First-principles data

Formula & Symmetry & Theory & Remark & Result \\
\hline
NbMo2Te6 & C2/m & DFT-LDA & doubtful & near-Fermi-level density of states (DOS, window half-width ≈ 0.2 eV) 0.373 states/eV per atom \\
Rh$_{3}$Te$_{4}$ & No. 166 & r2SCAN+rVV10 & - & volume 23 A^3/atom \\